- CoGe2 (I4/mcm, No. 140): mBEEF density of states within about 0.2 eV of the Fermi level 0.400 states/eV per atom
- Ge4SnC3 (P3m1, No. 156): DFT (r2SCAN) lowest optical phonon at the zone centre (negative if imaginary) 62.82 cm⁻¹
- CaCuRuGe2 (I-4m2, No. 119): HISS calculated band gap 0.00 eV
- AlHf4N4 (I4/m, No. 87): DFT (r2SCAN) lowest optical phonon at the zone centre (negative if imaginary) 107.4 cm⁻¹
- BeCd2Te3 (P3m1, No. 156): GW (G0W0@r²SCAN) calculated band gap 2.09 eV
- BeHg3S4 (I-42m, No. 121), biaxially strained by +0.5% in the (001) plane: DFT (r2SCAN) energy relative to the unstrained cell 0.226 meV/atom, mean in-plane stress, positive in tension 0.321 GPa
- BaSrO4 (Cmmm, No. 65), biaxially strained by -0.5% in the (100) plane: RS-DDH calculated band gap 5.45 eV
- HfZrN2 (P-3m1, No. 164): HISS density of states within about 0.2 eV of the Fermi level 0.213 states/eV per atom